{"formula": "tetragonal intermetallic NiPt₆Sn", "sg": "P4/mmm, no. 123", "xc": "DFT (r2SCAN)", "zz component of the Ni electric-field-gradient tensor in its principal axis system [×10²¹ V/m²]": 2.55, "Ni quadrupolar asymmetry parameter η_Q": 0.51, "magnitude of the Ni quadrupole coupling constant [MHz]": 10.0, "highest nuclear quadrupole resonance frequency of nickel [MHz]": 5.21, "zz component of the Sn electric-field-gradient tensor in its principal axis system [×10²¹ V/m²]": -2.26, "Sn quadrupolar asymmetry parameter η_Q": 0.23}
{"formula": "tetragonal Ni₅SnS₂ (nickel tin sulfide)", "sg": "I4/mmm, no. 139", "xc": "r2SCAN+rVV10", "optical reflectivity R at 450 nm [%]": 58, "optical reflectivity R at 550 nm [%]": 56, "optical reflectivity R at 633 nm [%]": 60, "optical reflectivity R at 650 nm [%]": 60}
{"formula": "triclinic C₈H₁₂N₂O₃", "sg": "P-1, no. 2", "xc": "r2SCAN+rVV10", "rate of change of the band gap with pressure [meV/GPa]": -87.9, "calculated band-gap deformation potential dE_g/d ln V [eV]": 1.14, "calculated logarithmic volume derivative of the minimum direct bandgap [eV]": 0.65, "bulk modulus B [GPa]": 13.0}
{"formula": "orthorhombic K₂GeF₄", "sg": "Cmcm, no. 63", "xc": "r2SCAN shifted to the HSE06 gap", "RI at 589 nm (along a)": 1.53, "refractive index n_b at 589 nm": 1.51, "RI at 589 nm (along c)": 1.80}
{"formula": "monoclinic Tl₆IBr₅", "sg": "C2/m, no. 12", "xc": "r2SCAN+rVV10", "formation energy from the elements [eV atom⁻¹]": -0.88}
{"formula": "monoclinic TmScIn₂Te₄ (thulium scandium indium telluride)", "sg": "P2/m, no. 10", "xc": "r2SCAN+rVV10", "maximum ρλ over the transport axes [×10⁻¹⁶ Ω m²]": 478}
{"formula": "C32H24Br4N8O10Zn", "sg": "P-1", "xc": "r2SCAN+rVV10", "d_NN(Zn–O) [Å]": 2.09}
{"formula": "rhombohedral Ag₃Sc₃SnSe₈ (silver scandium tin selenide)", "sg": "R-3m, no. 166", "xc": "DFT (r2SCAN)", "calculated E_g [eV]": 0.00}
{"formula": "monoclinic Ce₂PuSb₂N₂", "sg": "C2/m, no. 12", "xc": "DFT (r2SCAN)", "hole effective mass at 6° from the c axis [m₀]": 1.5, "hole effective mass along [010] [m₀]": 2.2, "m_h* (6° from a*) [m₀]": 19}
{"formula": "hexagonal intermetallic Ni₇Pd", "sg": "P-6m2, no. 187", "xc": "DFT (r2SCAN)", "plasma frequency ω_p [eV]": 6.22, "r.m.s. Fermi speed [×10⁵ m/s]": 3.53, "ρλ [×10⁻¹⁶ Ω m²]": 5.96, "smallest principal plasma frequency [eV]": 5.86, "Drude plasma energy (maximum over directions) [eV]": 6.39, "ρλ product along the best axis [×10⁻¹⁶ Ω m²]": 5.48}
{"formula": "trigonal Cs₃PuNb₂O₈ (cesium plutonium niobium oxide)", "sg": "P-3m1, no. 164", "xc": "hybrid DFT (HSE06)", "calculated min. direct gap [eV]": 3.52}
{"formula": "HfMnZn17", "sg": "R3m", "xc": "DFT (r2SCAN)", "local magnetic moment on Hf [μB]": 0.07, "local magnetic moment on Mn [μB]": 4.19}